First-principles data

compound	system	method	remark	vacancy-mediated migration barrier of substitutional Ti on Rh sites along [-101], as an Ti–vacancy pair [eV]	vacancy-mediated migration barrier of substitutional Ti on Rh sites along [1-21], as an Ti–vacancy pair [eV]
Ti diffusion along the coincidence interface of Rh(111) with Ti-terminated TiN(111)	commensurate 16:13 interface supercell, rotated 13.9°, TiN strained -0.4%/-0.4%	RPBE	the same calculation in r2SCAN missed its lab check; an idealized interface; metastable, as the host can rebuild around the defect	1.84	1.84